Calculated properties

Ca3SbN (Pm-3m); diffusion Monte Carlo on cohesion (with LDA's fixed nodes, against r²SCAN); DMC correction to E_coh -0.19 eV/atom
ClF3 (Pnma); diffusion Monte Carlo on cohesion (with LDA's fixed nodes, against r²SCAN+rVV10); DMC correction to E_coh -0.33 eV/atom